With ωB97M-V/SMD//B3LYP-D4, we obtain for the aqueous cleavage of the Si-O bond of SiF3-OSiH3 (a cluster model of SiO2) by HF2⁻ (no further explicit waters, etchant at 1 mol/L, associative path) (remark: this method missed its lab check; no saddle was found, so a constrained structure stands in for it; with so few waters the separated reactants lie too high, so the etchant seems too reactive) an electronic energy change from the separated reactants to the first transition state (forming the Si-F bond) of -19.0 kJ/mol.
With ωB97M-V/SMD//B3LYP-D4, we obtain for cleavage of the Hf–O bond by the oxygen atom of NH2OH in a Hf(OH)3-OHf(OH)3 cluster representing HfO2 in water (plus 3 explicit H2O, etchant conc. 1 M, route beginning with attachment of the incoming group to the metal) (remark: this method missed its lab check; includes the metal's uptake of water; the metal may hold too few waters; forms with a further bridge, which can be much lower, were left out) an electronic energy change from the separated reactants to the first transition state (forming the Hf-O bond) of -147.1 kJ/mol, a ΔEel of the intermediate vs. separated reactants (scissile bond intact, new non-aqua ligand on the metal) of -198.6 kJ/mol and a TS2 electronic energy (Hf-O bond breaks, vs. free reactants) of -137.3 kJ/mol.
With ωB97M-V/SMD//B3LYP-D4, we obtain for aqueous-phase scission of the tin–oxygen bond in SnF3-OSn(OH)3 (a molecular model for SnO2) by H3PO4 (plus 3 explicit H2O, etchant conc. 1 M, route beginning with attachment of the incoming group to the metal) (remark: this method missed its lab check; no saddle was found, so a constrained structure stands in for it; includes the metal's uptake of water; the metal may hold too few waters; forms with a further bridge, which can be much lower, were left out) an electronic energy change from the separated reactants to the first transition state (forming the Sn-O bond) of -209.0 kJ/mol and a TS2 electronic energy (Sn-O bond breaks, vs. free reactants) of -214.4 kJ/mol.
Calculations on water attack on the SiN_x model cluster SiF3-NHSiH3 in the aqueous phase with rupture of the Si–N bond (associative reaction in pure water with 4 more waters included explicitly) with ωB97M-V/SMD//B3LYP-D4 (remark: this method missed its lab check; no saddle was found, so a constrained structure stands in for it) yield an electronic energy change from the separated reactants to the first transition state (forming the Si-O bond) of -33.1 kJ/mol and an electronic energy change from the isolated reactants to the fourth TS (cleavage of the silicon–nitrogen bond) of -49.8 kJ/mol.
Calculations on solution-phase Si–Cl scission by HF (halogen-etched silicon model cluster Si(SiH3)3–Cl, water as solvent) (associative attack at 1 molar etchant, with 6 more water molecules included explicitly) with ωB97M-V/SMD//B3LYP-D4 (remark: this method missed its lab check; no saddle was found, so a constrained structure stands in for it) yield an electronic energy change from the separated reactants to the first transition state (forming the Si-F bond) of -22.8 kJ/mol and a TS2 electronic energy (Si-Cl bond breaks, vs. free reactants) of -65.0 kJ/mol.